bare Rh(111), band of the rock of CH3 bonded to three Rh (2 modes per cell) at the reacting site after the step InMe3 → InMe2* + Me*, 1.0 nm² cell by GGA-PBEsol (remark: not checked against measurements; the product may have lower forms) → IIR per cell (E ⊥ surface) 0.2 km/mol
α-cristobalite SiO2(101) with 4.9 single silanols per nm², band of the umbrella of CH3 bonded to Si (3 modes per cell) at the reacting site after the step O-H* + SiMe3(NMe2) → O-SiMe3* + HNMe2, 1.6 nm² cell by HSE06-D3(BJ) (remark: not checked against measurements; the product may have lower forms) → IIR per cell (E ⊥ surface) 21 km/mol
β-Si3N4(0001) (NH2: 6.0 nm⁻², NH: 6.0 nm⁻²), band of the antisymmetric N-H stretch of NH2 bonded to Si (one mode per cell) at the reacting site after the step Ru(dmbd)(CO)3 → Ru(dmbd)(CO)2* + CO (dmbd = 2,3-dimethylbutadiene), A_cell = 1.5 nm² by rev-vdW-DF2 (remark: not checked against measurements; the product may have lower forms) → IIR per cell (E ⊥ surface) 0.5 km/mol
GaN(10-10) surface with each top-layer Ga capped by one NH2 and each top-layer N by one H, band of the symmetric N-H stretch of weakly hydrogen-bonded NH2 bonded to Ga and Hf (one mode per cell) at the reacting site after the step N-H* + HfCl4 → N-HfCl3* + HCl, A_cell = 1.0 nm² by GGA-PBEsol (remark: not checked against measurements; the product may have lower forms) → IIR per cell (E ⊥ surface) 1.2 km/mol
Si(001)-(2×1):H surface, band of the Si-H stretch of SiH bonded to B and two Si (one mode per cell) at the reacting site after the step BH3(g) + H* → BH2* + H2(g) (at a surface Si atom), A_cell = 2.4 nm² by rev-vdW-DF2 (remark: not checked against measurements; other bonds also changed, which the equation doesn't show; the product may have lower forms) → IIR per cell (E ⊥ surface) 8.6 km/mol
Si0.5Ge0.5(100) with OH on the Si atom and H on the Ge atom of every dimer, alternating sides along the row, band of the umbrella of CH3 bonded to Si (3 modes per cell) at the reacting site after the step O-H* + SiMe3(NMe2) → O-SiMe3* + HNMe2, A_cell = 1.2 nm² by GGA-PBEsol (remark: not checked against measurements; one random arrangement of the alloy; the product may have lower forms; rough, from few k-points) → sum of the two in-plane components of the infrared intensity per cell 180 km/mol
amorphous HfO2 slab bearing 6.7 OH per square nanometer of surface, band of the O-H stretch of OH bonded to Hf (one mode per cell) at the reacting site before the step O-H* + HfCl4 → O-HfCl3* + HCl, A_cell = 1.2 nm² by rev-vdW-DF2 (remark: not checked against measurements; one small patch, and a learned potential made the glass) → IIR per cell (E ⊥ surface) 11 km/mol
bare (010) facet of β-phase Ga2O3, band of the antisymmetric C-H stretch of CH3 bonded to Si (4 modes per cell) at the reacting site after the step SiMe3(NMe2) → SiMe3* + NMe2*, A_cell = 1.4 nm² by GGA-PBEsol (remark: not checked against measurements; the product may have lower forms) → IIR per cell (E ⊥ surface) 14 km/mol
bare TiN(100) surface, band of the N-Si stretch of Si bonded to three C and N (mixed with the Ti-N stretch of N bonded to Si and five Ti; motion of the slab's own bonds; one mode per cell) at the reacting site after the step SiMe3Cl → SiMe3* + Cl*, A_cell = 1.2 nm² by r2SCAN+rVV10 (remark: not checked against measurements; the product may have lower forms) → IIR per cell (E ⊥ surface) 24 km/mol
uncovered (110) face of molybdenum, band of the torsion of CH3 bonded to C (one mode per cell) at the reacting site after the step Ru(dmbd)(CO)3 → Ru(dmbd)(CO)2* + CO* (dmbd = 2,3-dimethylbutadiene), A_cell = 1.1 nm² by GGA-PBEsol (remark: not checked against measurements; the product may have lower forms) → IIR per cell (E ⊥ surface) 0.0 km/mol
bare Ru(0001), band of the wag of NH2 bonded to two Ru (2 modes per cell) at the reacting site after the step N2H4 → NH2* + NH2* (N2H4 dissociates at its N-N bond), 1.0 nm² cell by r2SCAN+rVV10 (remark: not checked against measurements; the product may have lower forms) → IIR per cell (E ⊥ surface) 0.0 km/mol
clean Ge(001)-2×1, band of the bend of GeH bonded to three Ge (2 modes per cell) at the reacting site after the step SiH3CH3(g) → SiH2CH3* + H* (at the two atoms of one dimer (bare Ge and bare Ge)), 2.6 nm² cell by rev-vdW-DF2 (remark: not checked against measurements; the product may have lower forms) → IIR per cell (E ⊥ surface) 0.3 km/mol
uncovered (111) face of copper, band of the C-C stretch of CH bonded to two C and Cu (mixed with the bend of CH bonded to two C and Cu; C-C stretch of CH bonded to two C; the higher in wavenumber of 2 such; one mode per cell) at the reacting site after the step RuCp2 → Ru(C5H5)* + C5H5*, A_cell = 0.9 nm² by GGA-PBEsol (remark: not checked against measurements; the product may have lower forms) → IIR per cell (E ⊥ surface) 0.0 km/mol
bare Cu2O(111) surface, band of the Cu-O stretch of O bonded to three Cu and Hf (mixed with the symmetric Hf-O stretch of O bonded to three Cu and Hf; the higher in wavenumber of 2 such; one mode per cell) at the reacting site after the step HfCl4 → HfCl3* + Cl*, A_cell = 1.2 nm² by rev-vdW-DF2 (remark: not checked against measurements; another termination may be more stable; the product may have lower forms) → IIR per cell (E ⊥ surface) 66 km/mol
hydroxylated α-Al2O3(0001), with 15.3 bridging OH per nm², band of the O-H stretch of hydrogen-bonded OH bonded to two Al and Hf (the higher in wavenumber of 2 such; one mode per cell) at the reacting site after the step O-H* + Hf(OMe)4 → O-Hf(OMe)3* + MeOH, 1.4 nm² cell by rev-vdW-DF2 (remark: not checked against measurements; the product may have lower forms) → IIR per cell (E ⊥ surface) 2.0 km/mol
hydroxylated monoclinic ZrO2(-111) slab carrying 4.5 bridging OH groups per square nanometer, band of the Zr-O stretch of O bonded to Mo and Zr (mixed with the antisymmetric Zr-O stretch of O bonded to Mo and three Zr; Mo-O stretch of O bonded to Mo and three Zr; one mode per cell) at the reacting site after the step O-H* + MoO2Cl2 → O-MoO2Cl* + HCl, A_cell = 1.3 nm² by rev-vdW-DF2 (remark: not checked against measurements; the product may have lower forms; less sure, as it couples to atoms that were held) → IIR per cell (E ⊥ surface) 12 km/mol